Simulation summary

OH-terminated α-cristobalite SiO2(101) bearing 4.9 single Si–OH groups per square nanometer, surface O atom (bonded to Si, and to Ge of the adsorbate; 0.1 Å above the adsorbate-free surface's top heavy atom) beside the adsorbed product of the step O-Ge(OEt)3* + Sb(SiMe3)3 → O-Ge(OEt)2(Sb(SiMe3)2)* + SiMe3(OEt) (earlier: Ge(OEt)4 binds at O-H and loses OEt as EtOH), 0.61 nm⁻² coverage by PBEsol ΔSCF on r²SCAN+rVV10 geometries (remark: its lab check passed, but had no case like this; the product may have lower forms; less sure, as electrons probably drifted into a level that the hole pulls down) → binding energy Eb of the oxygen 1s level with respect to the vacuum level of the surface without adsorbates (calibrated to one measured line) 537.26 eV, O 1s CLS relative to the substrate component -0.68 eV
(0001)-oriented wurtzite-phase ZnO, surface-hydroxylated to 5.6 bridging OH groups/nm², O atom (in C2H7OSn; bonded to H and Sn, and to Zn of the surface; donating an H bond to O) of the adsorbed product of the step O-SnMe3* + H2O → O-SnMe2(OH)* + CH4 (earlier: SnMe4 binds at O-H and loses Me as CH4), 0.92 nm⁻² coverage by r²SCAN ΔSCF on r²SCAN+rVV10 geometries (remark: its lab check passed, but had no case like this; the slab has an unscreened polarization field; the slab's own field lowers the top's lines by roughly 0.2 eV against the substrate's; the product may have lower forms) → binding energy Eb of the oxygen 1s level with respect to the vacuum level of the surface without adsorbates (calibrated to one measured line) 534.46 eV, O 1s CLS relative to the substrate component 1.19 eV, initial-state O 1s chemical shift referenced to the substrate signal 0.44 eV
hydroxyl-covered monoclinic HfO2(-111) with OH densities of 2.3 nm⁻² (terminal) and 2.3 nm⁻² (bridging), surface O atom (bonded to H and Hf, and to W of the adsorbate; accepting an H bond from O, donating an H bond to O; 0.2 Å above the adsorbate-free surface's top heavy atom) beside reacted W(NtBu)2(NMe2)2 (turned into C12H31N4OW (with OH from the slab, on Hf and O)), 0.57 nm⁻² coverage by r²SCAN ΔSCF on r²SCAN+rVV10 geometries (remark: its lab check passed, but had no case like this; other products may be lower) → binding energy Eb of the oxygen 1s level with respect to the vacuum level of the surface without adsorbates (calibrated to one measured line) 535.91 eV, O 1s CLS relative to the substrate component 0.71 eV, initial-state O 1s chemical shift referenced to the substrate signal 0.11 eV, O 1s final-state shift vs. the substrate line 0.60 eV
TiN(111) with a complete NH monolayer at the would-be N positions, O atom (bonded to Ti of the surface; accepting an H bond from N) of reacted O3 (split into HO2 (with H from the slab, on Ti) and O (on Ti)), 1.08 nm⁻² coverage by RPBE ΔSCF on r²SCAN+rVV10 geometries (remark: its lab check passed, but had no case like this; an idealized termination; other products may be lower) → binding energy of the O 1s photoemission line (zero at the Fermi level, calibrated using one measured line) 528.70 eV
adsorbate-free Pd (111) facet, O atom (bonded to H and C) of intact adsorbed HCOOH, 0.95 nm⁻² coverage by PBEsol ΔSCF on r²SCAN+rVV10 geometries → binding energy of the O 1s photoemission line (zero at the Fermi level, calibrated using one measured line) 533.00 eV
Si(100)-(2×1) with two H atoms per dimer, one at each end, O atom (in C5H12CuNO; bonded to C and Cu) of the adsorbed product of the step Si-H* + Cu(dmap)2 → Si-Cu(dmap)* + Hdmap (dmap = 1-dimethylamino-2-propoxo), 0.85 nm⁻² coverage by PBEsol ΔSCF on r²SCAN+rVV10 geometries (remark: its lab check passed, but had no case like this; the product may have lower forms) → binding energy Eb of the oxygen 1s level with respect to the vacuum level of the surface without adsorbates (calibrated to one measured line) 534.41 eV
bare Ge(100) in the p(2×2) buckled-dimer reconstruction, O atom (bonded to O, and to Ge of the surface; one of 2 alike) of intact adsorbed O2, 0.78 nm⁻² coverage by HSE06 ΔSCF on r²SCAN+rVV10 geometries (remark: at best metastable, as a reacted form is lower; less sure, as electrons probably drifted into a level that the hole pulls down) → binding energy Eb of the oxygen 1s level with respect to the vacuum level of the surface without adsorbates (calibrated to one measured line) 535.65 eV
hydroxylated (-111) surface of monoclinic ZrO2 with 4.5 bridging OH groups per nm², surface O atom (bonded to 3 Zr, and to Si of the adsorbate; 0.8 Å below the adsorbate-free surface's top heavy atom) beside intact adsorbed SiHCl3, 0.75 nm⁻² coverage by HSE06 ΔSCF on r²SCAN+rVV10 geometries (remark: its lab check passed, but had no case like this; at best metastable, as a reacted form is lower; a bond of the surface opens) → binding energy Eb of the oxygen 1s level with respect to the vacuum level of the surface without adsorbates (calibrated to one measured line) 535.29 eV, O 1s CLS relative to the substrate component 0.66 eV
amorphous Ta2O5 with 4.7 OH groups/nm², surface O atom (bonded to 2 Ta, and to Al of the adsorbate; 2.2 Å below the adsorbate-free surface's top heavy atom) beside the adsorbed product of the step O-H* + O-AlMeCl* → (O)2AlCl* + CH4 (earlier: AlMe2Cl monomer binds at O-H and loses Me as CH4), 0.79 nm⁻² coverage by PBEsol ΔSCF on r²SCAN+rVV10 geometries (remark: its lab check passed, but had no case like this; one small patch, and a learned potential made the glass; the surface is metastable, as it has a lower form; the product may have lower forms) → binding energy Eb of the oxygen 1s level with respect to the vacuum level of the surface without adsorbates (calibrated to one measured line) 535.28 eV, O 1s CLS relative to the substrate component -0.06 eV
(0001) face of AlN with three quarters of its outermost aluminum atoms bound to OH and the remainder to H2O, surface O atom (bonded to 2 H and Al; donating an H bond to Cl, donating an H bond to O; level with the adsorbate-free surface's top heavy atom) beside reacted HCl (split into Cl (with no bond to the surface) and H (on O)), 1.00 nm⁻² coverage by r²SCAN ΔSCF on r²SCAN+rVV10 geometries (remark: its lab check passed, but had no case like this; the slab has an unscreened polarization field; the surface is metastable, as it has a lower form; the slab's own field lowers the top's lines by roughly 0.55 eV against the substrate's; other products may be lower) → binding energy Eb of the oxygen 1s level with respect to the vacuum level of the surface without adsorbates (calibrated to one measured line) 537.80 eV
hydroxylated α-Al2O3(1-102) surface with 4.1 terminal and 4.1 bridging OH groups per nm², surface O atom (bonded to H and Al, and to Si of the adsorbate; donating an H bond to Cl; 0.2 Å above the adsorbate-free surface's top heavy atom) beside reacted SiCl4 (split into Cl3Si (on O) and Cl (on Al)), 0.82 nm⁻² coverage by HSE06 ΔSCF on r²SCAN+rVV10 geometries (remark: its lab check passed, but had no case like this; other products may be lower) → binding energy Eb of the oxygen 1s level with respect to the vacuum level of the surface without adsorbates (calibrated to one measured line) 538.56 eV, O 1s CLS relative to the substrate component 2.80 eV
amorphous InGaZnO4 with 6.9 OH groups/nm², O atom (in C8H20N2OTa; bonded to H and Ta, and to Ga of the surface) of the adsorbed product of the step O-Ta(NtBu)(NEt2)2* + H2O → O-Ta(NtBu)(NEt2)(OH)* + HNEt2 (earlier: Ta(NtBu)(NEt2)3 binds at O-H and loses NEt2 as HNEt2), 0.86 nm⁻² coverage by r²SCAN ΔSCF on r²SCAN+rVV10 geometries (remark: its lab check passed, but had no case like this; one small patch, and a learned potential made the glass; the surface is metastable, as it has a lower form; the product may have lower forms) → binding energy Eb of the oxygen 1s level with respect to the vacuum level of the surface without adsorbates (calibrated to one measured line) 536.89 eV, O 1s CLS relative to the substrate component 2.34 eV, initial-state O 1s chemical shift referenced to the substrate signal 0.94 eV, O 1s final-state shift vs. the substrate line 1.40 eV